Calculated properties

In4PtRh3 (Im-3m)
functional: r2SCAN+rVV10
density: 12.02 g/cm³
energy above competing phases: 45 meV/atom
cohesive energy: 4.74 eV/atom
states at Fermi level: 0.60 per eV per atom

HgO3V (P-1)
functional: r2SCAN+rVV10
density: 7.26 g/cm³
energy above competing phases: 43 meV/atom
cohesive energy: 4.71 eV/atom

Cu2V2O7 (P-1)
functional: r2SCAN+U+rVV10
density: 4.04 g/cm³
energy above competing phases: 13 meV/atom
experiment: Cu2V2O7 (β (ziesite), C2/c): density 3.869 g/cm³ (calculated from X-ray cell)

AlCTa2 MAX phase
functional: r2SCAN
density: 11.67 g/cm³
energy above competing phases: 5 meV/atom
cohesive energy: 7.37 eV/atom
states at Fermi level: 0.31 per eV per atom
experiment: density 11.46 g/cm³

AlCu3Hf5Ir2Sn4 (C2)
functional: r2SCAN
density: 10.95 g/cm³
energy above competing phases: -45 meV/atom
cohesive energy: 5.54 eV/atom

BaCaCo2Si2 (Pmma)
functional: r2SCAN
density: 4.26 g/cm³
cohesive energy: 4.25 eV/atom
states at Fermi level: 0.571 per eV per atom

AgAl8O48Y23 (P1)
functional: r2SCAN
density: 4.99 g/cm³

KNaS2Se6Sn2Sr8 (Pmmn)
functional: r2SCAN
density: 4.07 g/cm³
cohesive energy: 4.13 eV/atom

Al3O6V (Pna21)
functional: r2SCAN
density: 3.99 g/cm³
energy above competing phases: 49 meV/atom
cohesive energy: 6.34 eV/atom

Ba5V3O13 (P-3)
functional: r2SCAN+U
density: 4.73 g/cm³

ScNb3O6 (P63/mcm)
functional: PBEsol
density: 5.97 g/cm³
energy above competing phases: -80 meV/atom

Ca11O19Si4 (Cm)
functional: r2SCAN
density: 2.97 g/cm³
energy above competing phases: 61 meV/atom
cohesive energy: 6.06 eV/atom

CuIr2KO6 (P-31m)
functional: r2SCAN
density: 6.37 g/cm³
energy above competing phases: 94 meV/atom
cohesive energy: 4.56 eV/atom
states at Fermi level: 0.36 per eV per atom

Na2S9Sc6 (P-31m)
functional: r2SCAN
density: 2.89 g/cm³
energy above competing phases: 37 meV/atom
cohesive energy: 5.20 eV/atom
states at Fermi level: 0.29 per eV per atom

CsGa3GdIn7Te12 (I222)
functional: r2SCAN+rVV10
density: 6.01 g/cm³
energy above competing phases: 105 meV/atom
cohesive energy: 3.12 eV/atom

Au3Ca2Y (Cmmm)
functional: r2SCAN
density: 9.03 g/cm³
energy above competing phases: 29 meV/atom
cohesive energy: 3.95 eV/atom
states at Fermi level: 0.58 per eV per atom

O12Pb4TiZr3 (I4mm)
functional: r2SCAN
density: 7.85 g/cm³
energy above competing phases: 40 meV/atom
cohesive energy: 6.01 eV/atom

Fe3Ga2Te2 (R-3m), no spin
functional: r2SCAN
density: 7.70 g/cm³
cohesive energy: 3.20 eV/atom
states at Fermi level: 0.897 per eV per atom

BFe4Pd5 (Cm)
functional: r2SCAN
density: 9.56 g/cm³
energy above competing phases: 146 meV/atom
cohesive energy: 4.57 eV/atom
states at Fermi level: 0.60 per eV per atom

Ga2GeZr (I-4m2)
functional: r2SCAN
density: 7.30 g/cm³
energy above competing phases: 77 meV/atom
cohesive energy: 4.24 eV/atom
states at Fermi level: 0.20 per eV per atom

Ba3BrCa4ClH12 (P-6)
functional: r2SCAN
density: 3.43 g/cm³
energy above competing phases: 67 meV/atom
cohesive energy: 3.06 eV/atom

Li2SrBr4 (Cmc21)
functional: r2SCAN
density: 3.88 g/cm³
energy above competing phases: 19 meV/atom
cohesive energy: 3.48 eV/atom

LuTe2 (C2/m)
functional: r2SCAN
density: 7.02 g/cm³
energy above competing phases: 48 meV/atom
cohesive energy: 4.20 eV/atom

CuMgBeAlS4 (Pc)
functional: r2SCAN
density: 2.86 g/cm³
energy above competing phases: 27 meV/atom
cohesive energy: 4.28 eV/atom